Simulation summary

crystal	symmetry	functional	remark	ΔE_f [eV per atom]
CuAlBr4	I-4	RPA@r2SCAN	-	-1.2
delafossite CuYO2	R-3m, #166	MACE-MPA-0 (machine-learned potential)	-	-2.5
intermetallic Au3Zn	P4/mmm, #123	r2SCAN+SOC	-	-0.1
strontium magnesium oxide (SrMgO2)	I41/amd, #141	SevenNet-l3i5 (machine-learned potential)	-	-2.5
tantalum cobalt silicide (Ta4CoSi)	I422, #97	HSE06	doubtful: it includes the strain energy of another functional's geometry	-0.4
Cu2MgGeTe4	I-42m	HSE06	-	-0.4
yttrium lutetium cobalt carbide (YLu3Co4C4)	I-42m, #121	r2SCAN	-	-0.4
intermetallic Hf5W	P4/mmm, #123	r2SCAN+SOC	-	0.1
intermetallic PdNiSn	P4/nmm, #129	LDA	-	-0.4
Ti3ZrP2Se4	Pm, #6	rVV10	-	-1.1
titanium tantalum silicide (TiTaSi)	P4/nmm, #129	optB88-vdW	-	-0.5
intermetallic RuCo2Ag	P3m1, #156	r2SCAN	-	0.3
intermetallic Ti6Ru2ZnCd3	I4mm, #107	PBEsol	-	-0.2
SrHe2TiF6	Fm-3m, #225	LDA	-	-3.1
I4BrCl	P1, #1	r2SCAN+D3(BJ)	-	-0.4
lithium oxide (LiO8)	F222, #22	r2SCAN	-	-0.2